Calculated properties

| Crystal | Space group | Theory | Result |
|---|---|---|---|
| Zn3BeSe4 | P-43m | DFT-r2SCAN | shear modulus μ 35 GPa; E 89 GPa |
| CuSbTe | I4_1md | DFT-r2SCAN | atomic volume 28 A^3/atom |
| In16Ga15Si2P31 | P1 | r²SCANh | total magnetic moment per atom 0.0 Bohr magnetons per atom |
| Li3Zn2Be2Al3S10 | P1 | G0W0 with spin-orbit coupling | computed electronic band gap 5.5 eV |